First-principles data

formula	symmetry	system	method	remark	¹⁷⁷Hf Fermi contact hyperfine interaction [MHz]	axial part (A∥ − A_iso)/2 of the ¹⁷⁷Hf hyperfine tensor [MHz]
o-HfO2	Pca21	F_O-N_O, charge -1, spin 1/2, on the O site with 3 Hf at a mean 2.10 Å and the O site with 4 Hf at a mean 2.18 Å, about C1 symmetry, nucleus: Hf with 7 O at 2.06 to 2.20 Å, 3.3 Å from the atom with the most spin	PBEsol on HSE06 geometries	hardly checked against measurements for such a metal; this charge is never the stable one; the electron may be partly the host's own; the orbital term is left out, and may be large; the isotropic part lacks core polarization	-7.71	2.84
ordered Hf0.5Zr0.5O2	Pc	Al_Hf-La_Hf, polar orthorhombic phase, Hf and Zr in alternate (001) planes, charge -1, spin 1/2, about C1 symmetry, nucleus: Hf with 7 O at 2.08 to 2.20 Å, 3.55 Å from the atom with the most spin	PBEsol on HSE06 geometries	this charge is never the stable one; the isotropic part lacks core polarization	-11.4	0.27